Calculated properties

At the r²SCAN with semicore states level, a Ga atom (bonded to 5 O at 1.84 to 2.11 Å) in amorphous InGaO_x (In/Ga = 1/2) (defect-free, quenched sample 7) (remark: such values missed their lab check; a learned potential made the glass) shows a ⁷¹Ga QCC (C_Q) of 15.4 MHz. At the r2SCAN level, a Ga atom (bonded to 4 O; 3.18 Å from the defect) at an O vacancy holding one H (charge +1; as H on metal; the missing O was bonded to 1 Ga and 2 Zn; nearest metals Zn at 1.6 Å, Zn at 1.9 Å, Ga at 2.8 Å, Ga at 3.2 Å and Ga at 3.4 Å) in amorphous GaZnO_x (Ga/Zn = 1/1) (remark: such values missed their lab check; a learned potential made the glass; includes a lasting rearrangement of the glass) shows a ⁷¹Ga QCC (C_Q) of 21.3 MHz and an EFG asymmetry parameter η of 0.45. At the LAK on r²SCAN geometries level, a Ga atom (with a share of the trapped electrons; neighbours O at 1.89, 1.90 and 2.06 Å; nearest metal Zn at 2.42 Å; 3.33 Å from the defect) at interstitial H (charge -1; as a hydroxyl; nearest metals Ga at 2.4 Å, Zn at 2.4 Å, Zn at 2.8 Å, Zn at 3.0 Å and Zn at 3.1 Å) in amorphous GaZnO_x (Ga/Zn = 1/5) (remark: such values missed their lab check; a learned potential made the glass; metals trap two of the electrons, and in HSE06 such forms are almost never as stable as charge +1; includes a lasting rearrangement of the glass) shows a ⁷¹Ga QCC (C_Q) of 24.6 MHz and an EFG asymmetry parameter η of 0.79. According to HSE06 on r²SCAN geometries, a Ga atom (bonded to 4 O; 3.38 Å from the defect) at an O vacancy holding one H (charge +1; as H on metal; the missing O was bonded to 2 In and 1 Ga; nearest metals In at 1.9 Å, In at 2.1 Å, Ga at 2.7 Å, Ga at 3.1 Å and Ga at 3.4 Å) in amorphous In-Ga-Zn oxide (In:Ga:Zn = 3:2:1) (remark: such values missed their lab check; a learned potential made the glass; the sign means little, as η is near 1) has a ⁷¹Ga QCC (C_Q) of 20.4 MHz.